ZrSnSe3Te [P3m1] by PBE+D3(BJ) → volumetric mass density 6.097 g/cm3, mean nearest-neighbour distance 2.740 angstrom, lattice constant a 3.823 angstrom, c lattice constant 12.36 angstrom, Zr-site bond length averaged over the 6 nearest neighbours 2.794 angstrom